{"formula": "VBPO", "sg": "P4/nmm", "xc": "r2SCAN", "magnetic moment [μ_B/atom]": 0.64}